Computed values

| Formula | System | Method | Remark | Result |
|---|---|---|---|---|
| gas-phase reaction RuCl3 + H2 → RuHCl2 + HCl | - | transition-state theory on r2SCAN-D4//PBE0-D3(BJ) | not checked against measurements; the saddle lies below the separated products; oxidative addition wasn't searched | log10 of the rate per molecule in s⁻¹ under 100 Pa of the co-reactant (200 °C) 0.6; log10 of the rate per molecule in s⁻¹ under 100 Pa of the co-reactant (300 °C) 1.2; log10 of the rate per molecule in s⁻¹ under 100 Pa of the co-reactant (400 °C) 1.7 |
| gas-phase reaction Sn(tBu)(NMe2)3 + H2O → Sn(tBu)(NMe2)2(OH) + HNMe2 | - | transition-state theory on r2SCAN-D4//PBE0-D3(BJ) | not checked against measurements; the reactants first form a complex; the barrier from the reactants' complex may be much higher | log10 of the rate per molecule in s⁻¹ under 100 Pa of the co-reactant (200 °C) 3.7; log10 of the rate per molecule in s⁻¹ under 100 Pa of the co-reactant (300 °C) 3.5; log10 of the rate per molecule in s⁻¹ under 100 Pa of the co-reactant (400 °C) 3.3 |
| gas-phase reaction SiHMe3 + NH3 → SiHMe2(NH2) + CH4 | - | transition-state theory on PBE0-D3(BJ) | not checked against measurements; the barrier from the reactants' complex may be much higher | log10 of the rate per molecule in s⁻¹ under 100 Pa of the co-reactant (200 °C) -19.0; log10 of the rate per molecule in s⁻¹ under 100 Pa of the co-reactant (300 °C) -15.2; log10 of the rate per molecule in s⁻¹ under 100 Pa of the co-reactant (400 °C) -12.5 |
| gas-phase reaction AlMeCl2 + H2O → AlCl2(OH) + CH4 | - | transition-state theory on r2SCAN-D4//PBE0-D3(BJ) | not checked against measurements; the reactants first form a complex; the barrier from the reactants' complex may be much higher | log10 of the rate per molecule in s⁻¹ under 100 Pa of the co-reactant (200 °C) 5.5; log10 of the rate per molecule in s⁻¹ under 100 Pa of the co-reactant (300 °C) 5.0; log10 of the rate per molecule in s⁻¹ under 100 Pa of the co-reactant (400 °C) 4.7 |
| gas-phase reaction YCp3 + HF → YCp2F + CpH | - | transition-state theory on r2SCAN-D4//PBE0-D3(BJ) | not checked against measurements; the saddle lies below the separated products; the reactants first form a complex; the barrier from the reactants' complex may be much higher; at the collision or kT/h limit | log10 of the rate per molecule in s⁻¹ under 100 Pa of the co-reactant (200 °C) 6.9; log10 of the rate per molecule in s⁻¹ under 100 Pa of the co-reactant (300 °C) 6.9; log10 of the rate per molecule in s⁻¹ under 100 Pa of the co-reactant (400 °C) 6.9 |
| the gas-phase reaction Zr(OMe)4 + NH3 → Zr(NH2)(OMe)3 + MeOH | - | transition-state theory on CCSD(T)//PBE0-D3(BJ) | not checked against measurements; the saddle lies below the separated products; the barrier from the reactants' complex may be much higher | log10 of the rate per molecule in s⁻¹ under 100 Pa of the co-reactant (200 °C) -1.6; log10 of the rate per molecule in s⁻¹ under 100 Pa of the co-reactant (300 °C) -0.7; log10 of the rate per molecule in s⁻¹ under 100 Pa of the co-reactant (400 °C) 0.0 |
| gas-phase reaction OsCp2 + NH3 → OsCp(NH2) + CpH | - | transition-state theory on ωB97M-V//PBE0-D3(BJ) | not checked against measurements; the saddle lies below the separated products; the barrier from the reactants' complex may be much higher | log10 of the rate per molecule in s⁻¹ under 100 Pa of the co-reactant (200 °C) -22.6; log10 of the rate per molecule in s⁻¹ under 100 Pa of the co-reactant (300 °C) -17.8; log10 of the rate per molecule in s⁻¹ under 100 Pa of the co-reactant (400 °C) -14.6 |
| gas-phase reaction Rh(acac)(chd) + H2 → RhH(chd) + Hacac | acac: acetylacetonato, chd: 1,3-cyclohexadiene | transition-state theory on PBE0-D3(BJ) | not checked against measurements; the saddle lies below the separated products; oxidative addition wasn't searched | log10 of the rate per molecule in s⁻¹ under 100 Pa of the co-reactant (200 °C) -6.6; log10 of the rate per molecule in s⁻¹ under 100 Pa of the co-reactant (300 °C) -3.9; log10 of the rate per molecule in s⁻¹ under 100 Pa of the co-reactant (400 °C) -2.7 |
| the gas-phase reaction SbMe3 + NH3 → SbMe2(NH2) + CH4 | - | transition-state theory on CCSD(T)//PBE0-D3(BJ) | not checked against measurements; the barrier from the reactants' complex may be much higher | log10 of the rate per molecule in s⁻¹ under 100 Pa of the co-reactant (200 °C) -19.2; log10 of the rate per molecule in s⁻¹ under 100 Pa of the co-reactant (300 °C) -15.3; log10 of the rate per molecule in s⁻¹ under 100 Pa of the co-reactant (400 °C) -12.5 |
| gas-phase reaction Y(MeCp)3 + HF → Y(MeCp)2F + MeCpH | - | transition-state theory on ωB97M(2)//ωB97M-V | not checked against measurements; the reactants first form a complex; the barrier from the reactants' complex may be much higher | log10 of the rate per molecule in s⁻¹ under 100 Pa of the co-reactant (200 °C) 6.3; log10 of the rate per molecule in s⁻¹ under 100 Pa of the co-reactant (300 °C) 5.8; log10 of the rate per molecule in s⁻¹ under 100 Pa of the co-reactant (400 °C) 5.4 |
| the gas-phase reaction AlHMe2 + NH3 → AlHMe(NH2) + CH4 | - | transition-state theory on CCSD(T)//PBE0-D3(BJ) | not checked against measurements; the barrier from the reactants' complex may be much higher | log10 of the rate per molecule in s⁻¹ under 100 Pa of the co-reactant (200 °C) 0.0; log10 of the rate per molecule in s⁻¹ under 100 Pa of the co-reactant (300 °C) 0.5; log10 of the rate per molecule in s⁻¹ under 100 Pa of the co-reactant (400 °C) 0.8 |
| gas-phase reaction Rh(MeCp)(C2H4)2 + NH3 → Rh(NH2)(C2H4)2 + MeCpH | - | transition-state theory on ωB97M(2)//PBE0-D3(BJ) | not checked against measurements; the saddle lies below the separated products; the barrier from the reactants' complex may be much higher | log10 of the rate per molecule in s⁻¹ under 100 Pa of the co-reactant (200 °C) -17.9; log10 of the rate per molecule in s⁻¹ under 100 Pa of the co-reactant (300 °C) -14.4; log10 of the rate per molecule in s⁻¹ under 100 Pa of the co-reactant (400 °C) -12.0 |
| gas-phase reaction Zn(OiPr)2 + H2O → Zn(OH)(OiPr) + iPrOH | - | transition-state theory on ωB97M-V//PBE0-D3(BJ) | not checked against measurements; the saddle lies below the separated products; the reactants first form a complex; the barrier from the reactants' complex may be much higher | log10 of the rate per molecule in s⁻¹ under 100 Pa of the co-reactant (200 °C) 4.2; log10 of the rate per molecule in s⁻¹ under 100 Pa of the co-reactant (300 °C) 3.8; log10 of the rate per molecule in s⁻¹ under 100 Pa of the co-reactant (400 °C) 3.6 |
| gas-phase reaction TeCl2 + H2O → TeCl(OH) + HCl | - | transition-state theory on PBE0-D3(BJ) | not checked against measurements; the saddle lies below the separated products; the barrier from the reactants' complex may be much higher | log10 of the rate per molecule in s⁻¹ under 100 Pa of the co-reactant (200 °C) -2.5; log10 of the rate per molecule in s⁻¹ under 100 Pa of the co-reactant (300 °C) -1.6; log10 of the rate per molecule in s⁻¹ under 100 Pa of the co-reactant (400 °C) -1.0 |
| the gas-phase reaction Nb(OtBu)5 + NH3 → Nb(NH2)(OtBu)4 + tBuOH | - | transition-state theory on ωB97M(2)//PBE0-D3(BJ) | not checked against measurements; the saddle lies below the separated products; the barrier from the reactants' complex may be much higher | log10 of the rate per molecule in s⁻¹ under 100 Pa of the co-reactant (200 °C) -1.0; log10 of the rate per molecule in s⁻¹ under 100 Pa of the co-reactant (300 °C) -0.6; log10 of the rate per molecule in s⁻¹ under 100 Pa of the co-reactant (400 °C) -0.3 |
| gas-phase reaction PdCp(allyl) + H2O → PdCp(OH) + propene | - | transition-state theory on ωB97M(2)//PBE0-D3(BJ) | not checked against measurements; the saddle lies below the separated products; a ground state's spin is unsure; the products need a change of spin; the barrier from the reactants' complex may be much higher | log10 of the rate per molecule in s⁻¹ under 100 Pa of the co-reactant (200 °C) -10.1; log10 of the rate per molecule in s⁻¹ under 100 Pa of the co-reactant (300 °C) -7.9; log10 of the rate per molecule in s⁻¹ under 100 Pa of the co-reactant (400 °C) -6.3 |
| gas-phase reaction IrCp(cod) + NH3 → Ir(NH2)(cod) + CpH | cod: 1,5-cyclooctadiene | transition-state theory on CCSD(T)//ωB97M-V | not checked against measurements; the saddle lies below the separated products; a species has a lower, rearranged form; the barrier from the reactants' complex may be much higher | log10 of the rate per molecule in s⁻¹ under 100 Pa of the co-reactant (200 °C) -16.1; log10 of the rate per molecule in s⁻¹ under 100 Pa of the co-reactant (300 °C) -11.8; log10 of the rate per molecule in s⁻¹ under 100 Pa of the co-reactant (400 °C) -9.5 |
| gas-phase reaction HfBr4 + HF → HfFBr3 + HBr | - | transition-state theory on ωB97M(2)//PBE0-D3(BJ) | not checked against measurements; the barrier from the reactants' complex may be much higher | log10 of the rate per molecule in s⁻¹ under 100 Pa of the co-reactant (200 °C) 2.2; log10 of the rate per molecule in s⁻¹ under 100 Pa of the co-reactant (300 °C) 2.4; log10 of the rate per molecule in s⁻¹ under 100 Pa of the co-reactant (400 °C) 2.6 |
| gas-phase reaction Rh(acac)(C2H4)2 + H2 → RhH(C2H4)2 + Hacac | acac: acetylacetonato | transition-state theory on CCSD(T)//PBE0-D3(BJ) | not checked against measurements; the saddle lies below the separated products; oxidative addition wasn't searched | log10 of the rate per molecule in s⁻¹ under 100 Pa of the co-reactant (200 °C) -9.1; log10 of the rate per molecule in s⁻¹ under 100 Pa of the co-reactant (300 °C) -6.7; log10 of the rate per molecule in s⁻¹ under 100 Pa of the co-reactant (400 °C) -5.0 |
| gas-phase reaction TeEt2 + HF → TeEtF + C2H6 | - | transition-state theory on CCSD(T)//PBE0-D3(BJ) | not checked against measurements; the barrier from the reactants' complex may be much higher | log10 of the rate per molecule in s⁻¹ under 100 Pa of the co-reactant (200 °C) -22.2; log10 of the rate per molecule in s⁻¹ under 100 Pa of the co-reactant (300 °C) -17.8; log10 of the rate per molecule in s⁻¹ under 100 Pa of the co-reactant (400 °C) -14.7 |
| the gas-phase reaction Ta(NEtMe)5 + HF → TaF(NEtMe)4 + HNEtMe | - | transition-state theory on ωB97M(2)//PBE0-D3(BJ) | not checked against measurements; the reactants first form a complex; the barrier from the reactants' complex may be much higher | log10 of the rate per molecule in s⁻¹ under 100 Pa of the co-reactant (200 °C) 3.4; log10 of the rate per molecule in s⁻¹ under 100 Pa of the co-reactant (300 °C) 3.0; log10 of the rate per molecule in s⁻¹ under 100 Pa of the co-reactant (400 °C) 2.8 |
| gas-phase reaction ZnH2 + HF → ZnHF + H2 | - | transition-state theory on PBE0-D3(BJ) | not checked against measurements; the barrier from the reactants' complex may be much higher | log10 of the rate per molecule in s⁻¹ under 100 Pa of the co-reactant (200 °C) 1.4; log10 of the rate per molecule in s⁻¹ under 100 Pa of the co-reactant (300 °C) 1.9; log10 of the rate per molecule in s⁻¹ under 100 Pa of the co-reactant (400 °C) 2.3 |
| gas-phase reaction MoBr4 + SiH4 → MoHBr3 + SiH3Br | - | transition-state theory on ωB97M-V//PBE0-D3(BJ) | not checked against measurements; oxidative addition wasn't searched | log10 of the rate per molecule in s⁻¹ under 100 Pa of the co-reactant (200 °C) -7.3; log10 of the rate per molecule in s⁻¹ under 100 Pa of the co-reactant (300 °C) -5.4; log10 of the rate per molecule in s⁻¹ under 100 Pa of the co-reactant (400 °C) -4.0 |
| gas-phase reaction ZrI4 + HF → ZrFI3 + HI | - | transition-state theory on ωB97M-V//PBE0-D3(BJ) | not checked against measurements; the barrier from the reactants' complex may be much higher | log10 of the rate per molecule in s⁻¹ under 100 Pa of the co-reactant (200 °C) 2.9; log10 of the rate per molecule in s⁻¹ under 100 Pa of the co-reactant (300 °C) 3.0; log10 of the rate per molecule in s⁻¹ under 100 Pa of the co-reactant (400 °C) 3.1 |
| gas-phase reaction GaF3 + H2S → GaF2(SH) + HF | - | transition-state theory on ωB97M-V//PBE0-D3(BJ) | not checked against measurements; the saddle lies below the separated products; the reactants first form a complex; the barrier from the reactants' complex may be much higher | log10 of the rate per molecule in s⁻¹ under 100 Pa of the co-reactant (200 °C) 5.9; log10 of the rate per molecule in s⁻¹ under 100 Pa of the co-reactant (300 °C) 5.4; log10 of the rate per molecule in s⁻¹ under 100 Pa of the co-reactant (400 °C) 5.0 |
| gas-phase reaction Sn(NEt2)4 + HF → SnF(NEt2)3 + HNEt2 | - | transition-state theory on ωB97M(2)//PBE0-D3(BJ) | not checked against measurements; the reactants first form a complex; the barrier from the reactants' complex may be much higher | log10 of the rate per molecule in s⁻¹ under 100 Pa of the co-reactant (300 °C) 6.2; log10 of the rate per molecule in s⁻¹ under 100 Pa of the co-reactant (400 °C) 5.6 |
| gas-phase reaction WCp2H2 + HF → WCp2HF + H2 | - | transition-state theory on CCSD(T)//PBE0-D3(BJ) | not checked against measurements; the barrier from the reactants' complex may be much higher | log10 of the rate per molecule in s⁻¹ under 100 Pa of the co-reactant (200 °C) -16.2; log10 of the rate per molecule in s⁻¹ under 100 Pa of the co-reactant (300 °C) -12.7; log10 of the rate per molecule in s⁻¹ under 100 Pa of the co-reactant (400 °C) -10.3 |
| gas-phase reaction PI3 + NH3 → PI2(NH2) + HI | - | transition-state theory on CCSD(T)//PBE0-D3(BJ) | not checked against measurements; the barrier from the reactants' complex may be much higher | log10 of the rate per molecule in s⁻¹ under 100 Pa of the co-reactant (200 °C) -1.4; log10 of the rate per molecule in s⁻¹ under 100 Pa of the co-reactant (300 °C) -0.6; log10 of the rate per molecule in s⁻¹ under 100 Pa of the co-reactant (400 °C) -0.1 |
| the gas-phase reaction Rh(EtCp)(CO)2 + NH3 → Rh(NH2)(CO)2 + EtCpH | - | transition-state theory on ωB97M(2)//PBE0-D3(BJ) | not checked against measurements; the saddle lies below the separated products; the barrier from the reactants' complex may be much higher | log10 of the rate per molecule in s⁻¹ under 100 Pa of the co-reactant (200 °C) -14.3; log10 of the rate per molecule in s⁻¹ under 100 Pa of the co-reactant (300 °C) -10.6; log10 of the rate per molecule in s⁻¹ under 100 Pa of the co-reactant (400 °C) -8.7 |
| gas-phase reaction RuCp2 + H2O → RuCp(OH) + CpH | - | transition-state theory on ωB97M(2)//PBE0-D3(BJ) | not checked against measurements; the saddle lies below the separated products; the barrier from the reactants' complex may be much higher | log10 of the rate per molecule in s⁻¹ under 100 Pa of the co-reactant (200 °C) -22.4; log10 of the rate per molecule in s⁻¹ under 100 Pa of the co-reactant (300 °C) -17.0; log10 of the rate per molecule in s⁻¹ under 100 Pa of the co-reactant (400 °C) -13.9 |
| gas-phase reaction Ga(iPr-amd)3 + H2O → Ga(OH)(iPr-amd)2 + HiPr-amd | iPr-amd: N,N'-diisopropylacetamidinato | transition-state theory on r2SCAN-D4//PBE0-D3(BJ) | not checked against measurements; the barrier from the reactants' complex may be much higher | log10 of the rate per molecule in s⁻¹ under 100 Pa of the co-reactant (200 °C) -1.8; log10 of the rate per molecule in s⁻¹ under 100 Pa of the co-reactant (300 °C) -1.2; log10 of the rate per molecule in s⁻¹ under 100 Pa of the co-reactant (400 °C) -0.7 |
| gas-phase reaction Te(NEt2)2 + H2O → Te(NEt2)(OH) + HNEt2 | - | transition-state theory on ωB97M(2)//PBE0-D3(BJ) | not checked against measurements; the barrier from the reactants' complex may be much higher | log10 of the rate per molecule in s⁻¹ under 100 Pa of the co-reactant (200 °C) -2.0; log10 of the rate per molecule in s⁻¹ under 100 Pa of the co-reactant (300 °C) -1.3; log10 of the rate per molecule in s⁻¹ under 100 Pa of the co-reactant (400 °C) -0.8 |